Simulation summary

C20H32O6 [C2, no. 5] by r²SCAN+rVV10 shifted to the HSE06 gap -> long-wavelength refractive index 1.60, high-frequency relative permittivity 2.55, n at 589 nm 1.61, static electronic birefringence 0.117, Δn at 589 nm 0.131, constringence 49
C11H12F2N4O3 [P21, no. 4] by r²SCAN+rVV10 shifted to the HSE06 gap -> long-wavelength refractive index 1.71, high-frequency relative permittivity 2.92, n at 589 nm 1.75, static electronic birefringence 0.224, Δn at 589 nm 0.266, constringence 23